Calculated properties

otherwise Cl-passivated Ge(001)-2×1 surface, reaction SiH3Cl(g) → SiH2Cl* + H* (dissociative adsorption) at the two atoms of one dimer (bare Ge and bare Ge), 2.56 nm² supercell
functional: r2SCAN+rVV10
transition-state interatomic distance of the Si–Ge bond made in the reaction: 2.73 Å
transition-state interatomic distance of the H–Ge bond made in the reaction: 1.64 Å
TS bond length of the Si–H bond that is cleaved: 1.85 Å
νi(TS), lower bound: 196 cm⁻¹